r2SCAN+rVV10 gives AcSb₃S₆ in No. 11 a calculated minimum vertical band gap in the presence of SOC of 1.11 eV.
DFT-r2SCAN predicts that GdMgB₅O₁₀ in No. 14 has a hole effective mass at 4 degrees from the crystallographic a direction of 11 m₀, a hole effective mass along [010] of 16 m₀ and a hole effective mass at 4° from the normal to the ab plane of 21 m₀.
DFT-r2SCAN gives Mg2CuGa3 in Pmm2 a mean imaginary part of the interband dielectric function from 800 to 2500 nm of 22.
DFT-r2SCAN gives NiRuZnGa in Pmmm a real permittivity ε′ at 633 nm of 0.14 and an ε2 at 633 nm of 20.
r2SCAN+rVV10 predicts that Tl3La2HoTe6 in C2/m (remark: 4f levels left out) has a calculated minimum vertical gap between the valence and conduction bands of 1.53 eV.
DFT-r2SCAN gives NiCu₂Al₄ in No. 139 a Drude plasma energy ħΩ_p of 6.55 eV, an rms electron group velocity at EF of 10.2 ×10⁵ m/s, a ρ0 × λ of 12.2 ×10⁻¹⁶ Ω m², a plasma frequency along the direction where it is lowest of 6.46 eV, a max. plasma freq. of 6.71 eV and a resistivity scaling figure of merit ρλ for the best axis of 11.9 ×10⁻¹⁶ Ω m².
DFT-r2SCAN gives Sc₃Ni₈Ir in No. 160 a worst-axis ρ0λ of 20.7 ×10⁻¹⁶ Ω m² and a spin polarization P of the electric current of 21 %.
DFT-r2SCAN predicts that Pd2AgAu3 in Fddd has a total DOS at the Fermi energy calculated with SOC of 0.31 per eV per atom.